Simulation summary

- Pb2CdI6 [P-31m], at 300 K: r2SCAN+rVV10 median mean free path Λ of thermal energy carriers 16 nm, median heat-carrier speed 1.2 km s⁻¹, median phonon lifetime (heat-carrying modes) 11 ps
- natalyite (NaVSi2O6), at T = 300 K: r2SCAN+U median mean free path Λ of thermal energy carriers 39 nm, median heat-carrier speed 4.1 km s⁻¹, median phonon lifetime (heat-carrying modes) 8.2 ps
- ZnIn2SnAs4 [I-42m, no. 121], at T = 600 K: r2SCAN+rVV10 median mean free path Λ of thermal energy carriers 130 nm, median heat-carrier speed 2.3 km s⁻¹, median phonon lifetime (heat-carrying modes) 58 ps
- inverse spinel Zn2SnO4 [P4122, no. 91], at T = 600 K: r2SCAN median mean free path Λ of thermal energy carriers 73 nm, median heat-carrier speed 3.3 km s⁻¹, median phonon lifetime (heat-carrying modes) 19 ps